BaRuO4 (P21/c) by r2SCAN => mass density 4.85 g/cm³, energy relative to the most stable decomposition products 2 meV/atom, E_coh per atom 5.09 eV/atom
Sr8Cr7O28(SeO4) (P1) by r2SCAN => B_0 61 GPa
SrCa3O4 (I4/mmm) by the study of doping limits (r2SCAN, against HSE06's band edges) => p-type Fermi level limit above E_v 0.10 eV, n-type doping limit (E_CBM − E_F) 0.14 eV
Tm5URu6 (Immm) by r2SCAN => average volume per atom 18.5 A^3/atom
Ba6ZnHf(BO3)6 (R-3) by HSE06 => computed E_gap 6.15 eV
Sr3Pd4As4 (Pmmm), (112) slab by r2SCAN => surface formation energy 0.78 J m-2
CeMnSn (C2/m) by r2SCAN => maximum atomic magnetic moment μ_max 0.64 Bohr magnetons, saturation magnetic polarisation J_s 0.00 T, magnitude of the spin polarization at the Fermi level 0.00 %, ferromagnetic stabilization energy relative to the lowest competing magnetic order -5 meV per magnetic atom
LaPd3Pt2 (Cmmm), (130) slab by LDA => workfunction 4.71 eV
Fe3Co (P4/mmm) by r2SCAN => elongation of the crystal's equilibrium form 1, flatness of the minimum-surface-energy crystal shape 1, Wulff-averaged surface energy 2.75 J m-2, formation energy of a 5-nanometer particle 0.115 eV/atom, Wulff shape sphericity Ψ 0.98
Hf2ZnAl3 (R-3m), (11-23) slab by r2SCAN => surface formation energy 1.93 J m-2
Ba3Cr2O8 (R-3m) by r2SCAN (remark: the magnetic order is undecided) => net spin moment 0.00 μ_B/atom
Ti8N5 (C2/m) by r2SCAN => B_0 205 GPa
AuGeTe (Pmn21) by r2SCAN+rVV10 => average volume per atom 25.6 A^3/atom
Zr3Co8Al (R3m), (01-15) slab by r2SCAN => surface formation energy 2.37 J m-2
scheelite SrWO4 (I41/a), (112) surface by r2SCAN+rVV10 => surface formation energy 0.79 J m-2
YWB4 (Pbam) by r2SCAN+rVV10 => average volume per atom 10.6 A^3/atom
TmIrO4 (P21/c) by r2SCAN => E_form -2.16 eV/atom
MnSc8Al7F48 (P-1) by r2SCAN => mass density 2.97 g/cm³, energy relative to the most stable decomposition products 6 meV/atom, E_coh per atom 5.60 eV/atom
ZrGa2 (Cmmm), (010) surface by RPBE => ΔE_N (RPBE) -0.48 eV
thortveitite-type Y2Si2O7 by HSE06 with spin-orbit coupling where it matters, at 300 K => density of states effective mass for electrons m_de with the HSE06 hybrid functional 0.54 m₀
Y6Al2N (Fm-3m) by r2SCAN+rVV10 => net spin moment 0.00 μ_B/atom
Ga2GeO5 (P-1) by r2SCAN => B_0 157 GPa
ReRu3 (P63/mmc), (10-10) slab by r2SCAN => workfunction 4.70 eV
YSbSe3 (P21/m) by r2SCAN => mass density 5.04 g/cm³, energy relative to the most stable decomposition products 29 meV/atom, E_coh per atom 4.06 eV/atom
TaNi5Zn2 (I4/mmm) by r2SCAN => mass density 10.66 g/cm³, energy relative to the most stable decomposition products -7 meV/atom, E_coh per atom 4.55 eV/atom, DOS at the Fermi level 0.32 per eV per atom
RbZn4P3 (P4/mmm) by r2SCAN => mass density 4.43 g/cm³, energy relative to the most stable decomposition products -19 meV/atom, E_coh per atom 2.51 eV/atom
HfGeTe4 (Cmc21), (010) slab by r2SCAN+rVV10 => ionization potential 4.83 eV
CaLu2Co9 (R-3m), (11-26) slab by r2SCAN => workfunction 3.54 eV
LuYO2F2 (R3m), (0001) slab by r2SCAN => surface formation energy 0.53 J m-2
α-W2C (P-3m1) by r2SCAN => average volume per atom 12.5 A^3/atom
Be2Si2As3P (C2), Li on Be's site by a hydrogen-like model (on r2SCAN's band mass) (remark: a hydrogen-like estimate) => acceptor energy level E_A measured from the top of the valence band 0.05 eV, depth ΔE of the deepest defect level from the closer of E_c and E_v 0.05 eV
KMn5(SeO3)6 (C2/c) by r2SCAN+U => G-modulus 26 GPa, modulus of elasticity 66 GPa